Simulation summary

Calculations on Mo₁₆Ni₃₁Ir (Fmm2) with DFT-PBEsol yield a mean atomic volume of 12.0 Å³ per atom.
With DFT-r2SCAN, we obtain for the (010) face of Y₃Sb₂Se (Immm) (remark: on (010), N next to Y, H to Sb and Y) a ΔE‡_diss(NH₃*, r²SCAN) of 1.65 eV, a r2SCAN activation energy for NH₃ dissociation from the gas phase of 0.61 eV and an ETS for NH₃ dissociation in r2SCAN of 0.613 eV.
With r2SCAN+rVV10, we obtain for Ba4Rh (Cmmm) a net magnetic moment μ of 0.00 Bohr magnetons per atom.
Calculations on a neutral vacancy on the Si sublattice (V(Si)) in HoGeSi (Cmcm) with DFT-r2SCAN (remark: 4f moments left out) yield a ΔM_tot per vacancy of 0.00 μ_B.